According to PBEsol on HSE06 geometries, Mg on Ga's site next to a vacancy of P in zinc-blende GaP [F-43m] (charge -1, spin 1/2, about Cs symmetry, nucleus: P with 4 Ga at 2.36 to 2.41 Å, 2.41 Å from the atom with the most spin) (remark: the isotropic part lacks core polarization; in a test radical the isotropic part was over 25% off the all-electron value) has an isotropic hfcc a(³¹P) of 63.6 MHz and an anisotropic part of the ³¹P hyperfine tensor, (A∥ − a_iso)/2 of 7.32 MHz.